DFT results

At the r²SCAN+rVV10 level, the (001) surface of tetragonal RbNdTe4 (space group P4/nbm, #125) (atoms: as cut) (remark: 4f levels left out) shows a semilocal ionisation energy of 0.91 eV and a semilocal electron affinity of 0.47 eV.
According to r²SCAN+rVV10, the (01-12) surface of rhombohedral TlGaF6 (space group R-3, #148) has a semilocal ionisation energy of 10.84 eV and a semilocal electron affinity of 7.23 eV.
According to r²SCAN+rVV10, the (101) surface of orthorhombic Tb(SeO3)Br (space group Pnma, #62) (remark: 4f levels left out) has a semilocal ionisation energy of 8.69 eV and a semilocal electron affinity of 4.10 eV.
At the r²SCAN+rVV10 level, the (010) surface of ZnBeSi2N4 (space group Pc) (atoms: as cut) shows a semilocal ionisation energy of 6.56 eV and a semilocal electron affinity of 1.49 eV.
At the r²SCAN+rVV10 level, the (11-20) surface of trigonal BaMg2P2 (space group P-3m1, #164) (atoms: as cut) shows a semilocal ionisation energy of 4.29 eV and a semilocal electron affinity of 2.85 eV.
At the r²SCAN+rVV10 level, the (01-12) surface of ilmenite-type ZnMnO3 (against: CdTe) shows a semilocal ionisation energy of 6.46 eV and a semilocal electron affinity of 4.37 eV.
According to r²SCAN+rVV10, the (001) surface of β-Sr2SiO4 (atoms: as cut) has a semilocal ionisation energy of 4.10 eV and a semilocal electron affinity of -1.33 eV.
According to DFT-r2SCAN, the (10-10) surface of rhombohedral Li3LuO3 (space group R-3, #148) (remark: about 1.4 eV more on a face of like energy) has a semilocal ionisation energy of 4.43 eV and a semilocal electron affinity of -0.65 eV.
According to DFT-r2SCAN, the (10-2) surface of δ′-SrSiO3 has a semilocal ionisation energy of 5.63 eV and a semilocal electron affinity of 0.15 eV.
According to r²SCAN+rVV10, the (021) surface of triclinic AgCd3GaS5 (space group P1, #1) (atoms: as cut) has a semilocal ionisation energy of 5.43 eV and a semilocal electron affinity of 3.98 eV.
According to DFT-r2SCAN, the (010) surface of beta-NaFeO2-type LiInSe2 (atoms: as cut) has a semilocal ionisation energy of 5.65 eV and a semilocal electron affinity of 3.46 eV.
According to r²SCAN+rVV10, the (11-20) surface of rhombohedral La7Ta3W4O30 (space group R3, #146) (against: water) has a semilocal ionisation energy of 7.51 eV and a semilocal electron affinity of 3.68 eV.
According to r²SCAN+rVV10, the (10-1) surface of InNb3O9 (space group C2/c) (remark: from the mean of two faces 1.0 eV apart) has a semilocal ionisation energy of 8.26 eV and a semilocal electron affinity of 4.17 eV.
According to r²SCAN+rVV10, the (110) surface of inverse trirutile Cr2WO6 (against: TiO2) has a semilocal ionisation energy of 6.72 eV and a semilocal electron affinity of 5.55 eV.
According to r²SCAN+rVV10, the (111) surface of Ag2CdSnSeS3 (space group Cm) (remark: a learned potential puts a cut that couldn't be used 0.15 J/m² lower) has a semilocal ionisation energy of 5.71 eV and a semilocal electron affinity of 5.23 eV.
According to r²SCAN+rVV10, the (100) surface of cubic SrNb2O6 (space group Pm-3, #200) (atoms: as cut) has a semilocal ionisation energy of 5.93 eV and a semilocal electron affinity of 3.97 eV.
At the DFT-r2SCAN level, the (10-1) surface of farringtonite Mg3(PO4)2 (space group P21/c) shows a semilocal ionisation energy of 8.46 eV and a semilocal electron affinity of 2.56 eV.
According to DFT-r2SCAN, the (110) surface of tetragonal BeCdSi2P4 (space group I-4, #82) (remark: from the mean of two faces 0.4 eV apart) has a semilocal ionisation energy of 5.66 eV and a semilocal electron affinity of 4.04 eV.
At the r²SCAN+rVV10 level, the (151) surface of KBi5Nb4O18 (space group Cm) (remark: from the mean of two unlike faces) shows a semilocal ionisation energy of 6.77 eV and a semilocal electron affinity of 3.65 eV.
According to r²SCAN+rVV10, the (010) surface of monoclinic LiCuSe2 (space group P2_1/c, #14) (remark: about 0.8 eV more on a face of like energy) has a semilocal ionisation energy of 4.35 eV and a semilocal electron affinity of 3.90 eV.
According to r²SCAN+rVV10, the (010) surface of orthorhombic GdO(NO3) (space group Aem2, #39) has a semilocal ionisation energy of 7.66 eV and a semilocal electron affinity of 4.31 eV.
At the r²SCAN+rVV10 level, the (102) surface of tetragonal AgZn2AlTe4 (space group I-4, #82) shows a semilocal ionisation energy of 5.35 eV and a semilocal electron affinity of 3.88 eV.
According to r²SCAN+rVV10, the (110) surface of inverse spinel NiFe2O4 (space group P4_122, #91) (remark: about 0.5 eV more on a face of like energy) has a semilocal ionisation energy of 5.44 eV and a semilocal electron affinity of 4.39 eV.
At the r²SCAN+rVV10 level, the (10-14) surface of rhombohedral TlSmS2 (space group R-3m, #166) (against: water) (remark: 4f levels left out) shows a semilocal ionisation energy of 4.37 eV and a semilocal electron affinity of 2.60 eV.
According to r²SCAN+rVV10, the (110) surface of tetragonal Sr2CaTi3O9 (space group P4/mmm, #123) (atoms: as cut, against: GaAs) has a semilocal ionisation energy of 8.11 eV and a semilocal electron affinity of 5.83 eV.
At the DFT-r2SCAN level, the (01-12) surface of rhombohedral Ba3SeO6 (space group R-3, #148) (remark: from the mean of two faces 0.4 eV apart) shows a semilocal ionisation energy of 4.42 eV and a semilocal electron affinity of 0.79 eV.
According to r²SCAN+D3, the (010) surface of alpha-Bi2O3 (space group P2_1/c, #14) has a semilocal ionisation energy of 5.19 eV and a semilocal electron affinity of 2.49 eV.
At the r²SCAN+U level, the (0001) surface of O3-NiO2 (against: GaAs) shows a semilocal ionisation energy of 8.87 eV and a semilocal electron affinity of 7.15 eV.
According to DFT-r2SCAN, the (010) surface of M-YTaO4 (space group C2/c, #15) (atoms: as cut, against: SiC) has a semilocal ionisation energy of 7.73 eV and a semilocal electron affinity of 3.10 eV.
According to r²SCAN+rVV10, the (100) surface of villiaumite (NaF) has a semilocal ionisation energy of 7.26 eV and a semilocal electron affinity of -0.03 eV.
At the r²SCAN+rVV10 level, the (01-12) surface of CaHf(BO3)2 (space group R-3) (atoms: as cut) shows a semilocal ionisation energy of 6.37 eV and a semilocal electron affinity of 0.66 eV.
At the r²SCAN+rVV10 level, the (11-20) surface of rhombohedral BiHgO3 (space group R3, #146) shows a semilocal ionisation energy of 5.97 eV and a semilocal electron affinity of 4.95 eV.